Tl2GeTe5 (P4/mbm): theory against experiment

Band gap. Calculations give 0.19 eV with HSE06 and 0.00 eV with r2SCAN+rVV10. Experiment gives 0.17 eV (Seebeck curve shape).

Density. Calculations give 7.19 g/cm³ with r2SCAN+rVV10. Measurements give 7.34 g/cm³ (tetragonal, X-ray density).